| Compound | System | Theory | Remark | Result |
|---|---|---|---|---|
| an O vacancy with added N near the interface of amorphous Al2O3 on amorphous InGaZnO4 | 0.4 Å into the amorphous Al2O3 from interface 2 | DFT (r2SCAN) | one site in one model; a metastable level in HSE06; the same calculation in HSE06 missed its lab check | trap energy E$_{T}$ − E$_{V}$ for the 0/-1 transition, with respect to the a-InGaZnO$_{4}$ valence band 0.95 eV |
| V_O + H near the interface of a-SiO$_{2}$ on a-InGaZnO$_{4}$ (model 2) | in the amorphous InGaZnO$_{4}$, 0.5 Å away from interface 1 | TASK | one site in one model; the passivant doesn't stay bonded at the defect; includes a wider rearrangement of the stack; the same calculation in HSE06 missed its lab check | trap energy E$_{T}$ − E$_{V}$ for the +3/+1 transition, with respect to the a-InGaZnO$_{4}$ valence band 1.34 eV |